| Crystal | Symmetry | Case | Functional | Remark | Result |
|---|---|---|---|---|---|
| O vacancy with added NH near the a-HfO2/a-Al2O3 interface | - | 0.1 Å from interface 1 on the amorphous Al2O3 side | HSE06 | one site in one model; the passivant doesn't stay bonded at the defect; this method missed its lab check | 14N isotropic hyperfine interaction at the main spin-bearing atom, charge state +5 44.8 MHz |
| hydroxylated (0001) surface of α-Al2O3 at a bridging OH coverage of 15.3 nm⁻² | - | band of the O-H stretch of weakly hydrogen-bonded OH bonded to two Al (the higher in wavenumber of 2 such; one mode per cell) at the reacting site before the step O-H* + O-SiMe2(NMe2)* → (O)2SiMe2* + HNMe2 (earlier: SiMe2(NMe2)2 binds at O-H and loses NMe2 as HNMe2), slab model with a cell area of 1.4 nm² | r²SCAN+rVV10 | not checked against measurements | IR intensity per cell from the dynamic dipole normal to the surface 37 km/mol |
| dimerized Ge(100)-(2×1) with one terminal Ge-H bond per dimer atom | - | etch step (*Ge)2(*GeH)GeH + H2O(g) + H2O(g) → (*Ge)2GeH(OH) + *GeH2 + H2O(g) (H2O breaking the Ge-Ge dimer bond, with a second H2O as the proton's relay), lateral cell size: 1.28 nm² | HSE06-D3(BJ)//r²SCAN+rVV10 | not checked against measurements | energy of co-adsorption of both molecules prior to reaction (exothermic negative) -0.60 eV |
| wurtzite beryllium oxide | No. 186 | F–vacancy complex (FO–VO), lowest-energy configuration for each charge state | HSE06 | not checked against measurements | relaxation volume in charge state +1 with the Fermi level at the valence band maximum 0.2 Å3; relaxation volume in charge state +1 with the Fermi level at the conduction band minimum 8.2 Å3; change in formation energy per unit tensile biaxial strain in the (001) plane for charge state +1 with the Fermi level at the valence band maximum 66 meV/%; rate of change of the formation energy with uniaxial-stress tensile strain along [100], q = +1, Fermi energy at the valence band edge, lowest value over orientations 18 meV/%; strain coefficient of the formation energy (tension positive) for uniaxial loading along [100] with free lateral relaxation, most positive over orientations, charge +1, Fermi level at E_V 28 meV/% |
| CH3CH2I(ads) on Mo(110) precovered with cyclopentadienyl (Cp) groups at 2.3 per nm² | - | periodic surface cell of 1.75 square nanometres | rev-vdW-DF2 | this method missed its lab check on clean surfaces | adsorption energy, with more negative values meaning stronger binding -1.31 eV |
| hexagonal TaN (tantalum nitride) | No. 187 | In interstitial (In_i) | r²SCAN | not checked against measurements; it pushes an atom of N off its site | E_sol(In) vs. bulk In 15.55 eV |
| ferroelectric orthorhombic hafnium oxide | - | In-on-Hf substitution (InHf), charge 0, spin 1/2, about C1 symmetry, nucleus: O with 3 Hf at 2.05 to 2.15 Å, 4.92 Å from the atom with the most spin | HSE06 | a lower, rearranged state exists; the electron may be partly the host's own | isotropic hyperfine interaction with the oxygen-17 nucleus -3.33 MHz; axial component of the ¹⁷O hyperfine tensor, (A∥ − A_iso)/2 -4.10 MHz; electric quadrupole interaction constant eQV_zz/h of O-17 1.27 MHz; nuclear quadrupole coupling asymmetry η 0.63; spin-up minus spin-down electron count in the atom's Voronoi cell 0.022 electrons; N_s↑ − N_s↓ in the atom's PAW sphere 0.001 electrons |
| a-GaZnO (Ga:Zn = 1:2) | - | Ga atom (bonded to 4 O; 3.57 Å from the defect) at an O vacancy with one H 4.0 Å away (charge -1; as H on metal; the missing O was bonded to 1 Ga and 2 Zn; the metals nearest to the vacant site are Zn at 1.4 Å, Zn at 1.7 Å, Ga at 2.1 Å, Ga at 3.1 Å and Zn at 3.2 Å) | LAK on r²SCAN geometries | such values missed their lab check; a learned potential made the glass; metals trap two of the electrons, and in HSE06 such forms are almost never as stable as charge +1 | NQCC C_Q for Ga-71 10.7 MHz |
| cubic AuAl2 (purple plague) | No. 225 | vacancy-mediated Y diffusion, Al-substitutional, in a pair with V_Al, rich limits at Δμ_i = 0 or zero vacancy formation energy, whichever is reached first, without other compounds | optB86b-vdW on r²SCAN geometries | the same calculation in r2SCAN missed its lab check; may not be converged with the cell's size; diffusion in real samples may be far faster | activation energy of diffusion with equilibrium vacancies, Au-rich 1.48 eV; activation energy of diffusion with equilibrium vacancies, Al-rich 2.14 eV |
| complex of one oxygen vacancy and 2 hydrogen atoms near the interface of orthorhombic-phase Hf0.5Zr0.5O2(100) on amorphous SiO2 | - | 1.9 Å from interface 1 on the amorphous SiO2 side | HISS | one site in one model; not checked against measurements | E_bind(2 H) referenced to free atoms, positive for binding, q = +1 for both initial and final states 5.26 eV; binding energy (positive if bound) relative to 2 free H atoms (Fermi level at the CBM of orthorhombic Hf0.5Zr0.5O2) 6.51 eV |
| bare CoSi2(111), ending in a Si-Co-Si trilayer | - | ordered monolayer of the thiol C12H26S (R-SH → RS* + ½ H2, R = dodecyl), packing density 3.28 molecules/nm², 2 per supercell | r²SCAN+rVV10 on rev-vdW-DF2 geometries | not checked against measurements | SAM formation energy per molecule vs the unfunctionalized surface and gas-phase precursor (negative if exothermic) -2.45 eV; work function of the unfunctionalized surface 5.34 eV |
| reaction SiH3CH3* → SiH2CH3* + H* on Si-terminated TaSi2(10-12) precovered with 3.9 N(CH3)2 per nm² | - | periodic surface cell of 1.53 square nanometres | RPBE//rev-vdW-DF2 | an adsorbed state may be short-lived; the surface itself rearranges; the layer rearranges into a higher form than its reference, and a lower one may exist; getting through the layer probably has a higher barrier; the reactant is unbound in this method, so this means little | intrinsic activation energy of the surface step, from the adsorbed reactant 0.71 eV |
| amorphous In-Ga oxide (In:Ga = 3:1) | - | O atom (bonded to 3 In and 1 Ga; 3.32 Å from the defect) at interstitial H (charge -1; as H on metal; nearest metals Ga at 1.7 Å, In at 2.0 Å, Ga at 2.6 Å, In at 3.6 Å and Ga at 3.7 Å) | r²SCAN | such values missed their lab check; a learned potential made the glass; usually not the lowest form at this charge | ¹⁷O quadrupolar coupling constant C_Q -2.79 MHz; asymmetry parameter of the nuclear quadrupole interaction 0.72 |
| wurtzite aluminum nitride | - | Fe-on-Al substitution (FeAl), total magnetization (μB): 5 for q = 0, 4 for q = -1 | HSE06 | such values missed their lab check | reorganization energy in charge state 0, from the optimized geometry of charge state -1 0.70 eV; electron–phonon coupling strength (Huang–Rhys factor) in charge state 0, from the geometry of charge state -1 7.7; accepting-mode phonon energy ħΩ for charge state 0, along the 0/-1 configuration coordinate 83 meV; reorganization energy in charge state -1, from the optimized geometry of charge state 0 0.68 eV; electron–phonon coupling strength (Huang–Rhys factor) in charge state -1, from the geometry of charge state 0 7.9; accepting-mode phonon energy ħΩ for charge state -1, along the 0/-1 configuration coordinate 78 meV |
| adsorbed Zn4 cluster on the basal plane of monolayer 1T-HfS2 | - | no reaction with the surface | PBEsol | the same calculation in r2SCAN+rVV10 missed its lab check | relative energy of the upright or heaped isomer with respect to the flat-lying isomer 0.35 eV |
| amorphous Ga-Zn oxide (Ga:Zn = 1:1) | - | O atom (neighbours Ga at 1.83 Å (which has 4 O), Zn at 1.92 Å (4 O), Zn at 2.00 Å (3 O); 3.23 Å from the defect) at an O vacancy (charge 0; the missing O was bonded to 4 Zn; nearest metals Zn at 1.8 Å, Zn at 1.8 Å, Zn at 1.9 Å, Zn at 3.0 Å and Ga at 3.3 Å), 1 eV broadening, energy scale calibrated to ZnO's measured peak | LAK with a full core hole on r²SCAN geometries | not checked against measurements; a learned potential made the glass | oxygen K-edge photoabsorption cross section at peak 1 of 4 0.81 Mb; O K-edge XAS peak cross-section (peak 2 of 4) 0.93 Mb; photoabsorption cross-section σ at the 3rd of 4 O K-edge peaks 0.64 Mb; σ_peak (O K-edge, peak 4 of 4) 0.50 Mb |
| (101) surface of α-cristobalite SiO2 with a single-silanol density of 4.9 nm⁻² | - | C atom (in C2H7NOSb; bonded to 3 H and N; C-N 1.47 Å) of the adsorbed product of the step O-Sb(NMe2)2* + H2O → O-Sb(NMe2)(OH)* + HNMe2 (earlier: Sb(NMe2)3 binds at O-H and loses NMe2 as HNMe2), areal coverage of 0.61 per square nanometer | HSE06 ΔSCF on r²SCAN+rVV10 geometries | not checked against measurements; the product may have lower forms; less sure, as electrons probably drifted into a level that the hole pulls down | core-level C 1s binding-energy shift (relative to C bonded to 3 H and N in gaseous Sb(NMe2)3) 0.97 eV |
| HI adsorbed on Ir(111) precovered with 2.9 CH2CHCH2 per nm² | - | 1.03 nm² cell | rev-vdW-DF2 | an adsorbed state may be short-lived | shortest H–Ir bond length between adsorbate and surface 1.74 Å; iodine–hydrogen bond length in the adsorbate 2.07 Å |
| a-InGaZnO (In:Ga:Zn = 2:3:1) | - | Zn atom (bonded to 5 O; 2.60 Å from the defect) at an O vacancy holding two H (charge +2; as one H on metal and a hydroxyl; the missing O was bonded to 1 In and 2 Ga; nearest metals Ga at 1.9 Å, In at 2.1 Å, Ga at 2.5 Å, In at 3.1 Å and Ga at 3.5 Å) | r²SCAN | not checked against measurements; a learned potential made the glass; without the cell's charged background, about 0.2 eV higher per unit of positive charge; with the core hole its sign may differ | initial-state chemical shift of the Zn 1s binding energy from its mean in the defect-free film -0.12 eV; ΔE_B(Zn 1s, initial state) with respect to the same site in the defect-free cell 0.10 eV |
| SiOₓ (amorphous, x = 1.75, cell formula Si40O70) | - | reaction Si-O + H2 → Si-H + H-O of one molecule with one Si-O bond, at one 1.65 Å bond picked for a low transition state, with the attacked Si bonded to 3 O and 1 Si, and the leaving O to 2 Si at an angle of 135° to the bond, at the transition state | r²SCAN+rVV10 | the glass is a bond-switching model | imag. freq. (rest of host fixed) 1126 1/cm; Si···O separation of the attacked centre and the leaving atom 1.87 Å; interatomic distance from the attacked Si center to the attacking H of the reacting molecule 1.73 Å; distance between the attacking H of the molecule and the transferred H 1.17 Å; O(leaving)–H(transferred) distance 1.12 Å |
| bare Al(111) surface | - | band of the symmetric N-C stretch of CH3 bonded to N (one mode per cell) at the reacting site after the step SiMe3* → SiMe2* + Me* (earlier: SiMe3(NMe2) dissociates at its bond to NMe2), slab model with a cell area of 1.1 nm² | r²SCAN+rVV10 | the product may have lower forms | mean bond length ⟨r⟩ of the stretching bonds 1.479 Å; Cartesian spring constant between the bonded atoms along the internuclear axis 17.0 eV/Å² |
| m-HfO2(001) between two Ti3AlC(001) contacts | - | C atom (bonded to 6 Ti at 2.01 to 2.16 Å; 4.1 Å from the defect's centre; 2.0 Å into the electrode from the electrode's outer plane) at F on C's site (2.1 Å into the electrode from the electrode's outer plane) in a stack | r²SCAN | one small model of the interface; includes a wider rearrangement of the stack; the stack's own moments are left out | ground-state atoms-in-molecules (AIM) charge on C -2.30 e |
| reactant-side complex (gas-phase oxidative addition, MoCl4 + Cl2 → MoCl6) | - | S = 1 | PW6B95-D3(BJ)//ωB97X-D3(BJ) | not checked against measurements | enthalpy change from the free reactants at 298 K -13.4 kJ/mol |
| 2H-MoTe2:O (P63/mmc, 6.25% Te-site substitution, [O] = 1.6×10²¹ cm⁻³) | - | bulk layered structure, periodically repeated neutral impurities, r2SCAN+rVV10 lattice of the pure host, spin-orbit coupling not included | TASK on r²SCAN+rVV10 geometries | not checked against measurements | shift of the lowest VBM sublevel (doped − undoped) -0.428 eV; lowest-sublevel spectral weight of the split valence band edge E_v 31 %; change in energy with doping of the next-to-lowest level arising from valence band edge splitting 0.356 eV; Bloch spectral weight of the second level of the split VBM in order of increasing energy 59 % |